AlRu2Nb (110) surface [P4/mmm, no. 123], 4.4 Å thick film; MACE-MPA-0 (machine-learned potential); surface energy 2.06 J/m²
Al4Ir5Hf (110) surface [P4/mmm, no. 123], 4.2 Å thick film; r2SCAN; surface energy 2.41 J/m²
V3Mo2 [R-3m], (11-20) surface, 4.2 Å film; HSE06 (remark: doubtful: it includes the strain energy of another functional's geometry); surface energy 3.00 J/m²
Zn3Zr2Hf (110) surface [P4/mmm, no. 123], 9.3 Å thick film; HSE06 (remark: doubtful: it includes the strain energy of another functional's geometry); surface energy 1.91 J/m²